- FeTaSe$_{4}$ (#8): r²SCAN+rVV10 volume 20.6 Å³/atom